Crystal  Case  Method  max. bond angle N-Ge-N [°]
gaseous GeMe(NH2)3  name: triamino(methyl)germane  ωB97X-D3(BJ)  120